Computed values

Within PBE, the point defect Ge_{Al} (site 1 of 2) in In2GaAl2Sb5 (space group Cm, no. 8) (1 out of 6) (remark: doubtful) is found to have a substitution energy of 0.81 eV.

Within WC, the point defect As_{Si} (site 3 of 3) in CSi7 (space group R3, no. 146) (1 out of 28) (remark: doubtful: it includes the strain energy of another functional's geometry) is found to have a substitution energy of 0.39 eV.